Computed values

We ran r²SCAN on a (001) film of Ca4LaSe5 (about 15 Å thick ({100} on the underlying cubic axes)) and found that its density of states within about 0.2 eV of the Fermi level is 0.154 states/eV per atom.
When rhombohedral Zr₂GaN in R3m is calculated with r2SCAN+SOC, the density of states within about 0.2 eV of the Fermi level is 0.385 states/eV per atom and the mean Fermi velocity is 4.637 10⁵ m/s.